DFT (r2SCAN) run on LiSc4Se5S (C2/m) finished: ΔHf = -1.9 eV atom⁻¹
r²SCAN+rVV10 run on Sb3Te2S (P-3m1) finished: rigidity modulus = 20 GPa, elastic modulus = 49 GPa
DFT (r2SCAN) run on SrNdAlO4(110) slab (I4mm) (remark: 4f levels left out) finished: ionisation energy = 5.8 eV
DFT (r2SCAN) run on ScGa2 (Cmmm) finished: bulk resistivity at room temperature = 22 micro-ohm cm